| compound | space group | functional | shear modulus (Hill average) [GPa] | Young's modulus (Hill average) [GPa] |
|---|---|---|---|---|
| Nb2OC | Imm2, no. 44 | SevenNet-0 (machine-learned potential) | 85.31 | 230.1 |